crystal; case; theory; remark; result
bare RuAl(110); "C atom (in C4F3; bonded to F and 2 C, and to Ru of the surface) of reacted hexafluorobutadiene (split into 3 × F (on Al and Ru) and C4F3 (on Al and Ru)), coverage 1.00 per nm²"; RPBE ΔSCF on r2SCAN+rVV10 geometries; "its lab check passed, but had no case like this; other products may be lower"; C 1s XPS peak position on a Fermi-referenced binding-energy scale calibrated with one measured line 286.28 eV
SiCl4 on an a-SiO2 surface with an OH density of 4.1 nm⁻²; coverage 0.69 per nm², intact; rev-vdW-DF2//r2SCAN+rVV10; "the same calculation in r2SCAN+rVV10 missed its lab check; one small patch, and a learned potential made the glass; the surface is metastable, as it has a lower form"; ΔE_ads (negative means binding) -0.56 eV